DFT results

vdW-DF-cx run on Ca1 Li4 Mg1 Sn2 (R3̄m) finished: density of states within about 0.2 eV of the Fermi level = 0.132 states/eV per atom
PBE+D3(BJ) run on Nb1 Sc1 Se4 (P6̄m2) finished: volume = 22 Å³ per atom
optB86b-vdW run on Al1 Ga1 S3 (R3̄) finished: calculated band gap = 1.7 eV
GGA-PBEsol run on Al1 Ga1 In1 Sb3 (P1), P1 ordering, 56% unlike pairs finished: volume = 31 Å³ per atom
PET-OMat-S (machine-learned potential) run on Al1 As2 La1 O6 (R3), pressurized to 7.5 GPa finished: volume = 13 Å³ per atom
GGA-PBEsol run on Cd1 Li3 (Fm3̄m) finished: density of states within about 0.2 eV of the Fermi level = 0.450 states/eV per atom, mean Fermi velocity = 7.806 10⁵ m/s
optB88-vdW run on Al1 Li1 Lu4 S8 (F4̄3m) finished: hole mass (harmonic mean over directions) = 0.554 m_e
GGA-PBE run on TbNi4Si (Cmmm) finished: longest distance from Si to its first shell of neighbours = 2.406 Å
r2SCAN+D3(BJ) run on Br3 O1 Pa1 (C2/m) finished: energy of formation = -2.5 eV per atom
GGA-PBE run on Mn3Fe2RuAs3 (Amm2), +0.8% uniaxial strain along [100] finished: longest distance from Mn to its first shell of neighbours = 2.882 Å, mean transverse strain = -0.344 %
HSE06@PBE run on Al1 H4 Rb1 (I4̄m2) finished: calculated smallest direct gap = 5.405 eV
MACE-MPA-0+D3(BJ) (machine-learned potential) run on Ga1 In1 Lu2 O6 (P6̄m2) finished: energy of formation = -2.9 eV per atom
PBE+U run on Eu1 O9 Si4 (P6̄c2) finished: lattice constant a = 6.464 Å, lattice constant c = 9.495 Å
PET-MAD-S 1.6 (machine-learned potential) run on Al1 C1 Hf1 Nb1 (P3̄m1), P3̄m1 ordering, 0% unlike pairs finished: volume = 15 Å³ per atom
SevenNet-l3i5 (machine-learned potential) run on Mg2Ni3Ga (R-3m) finished: bulk modulus = 114 GPa
GGA-PBE run on Ge3 N8 Si3 (C2), +1% [100] uniaxial strain (remark: doubtful) finished: hole mass (harmonic mean over directions) = 1.458 m_e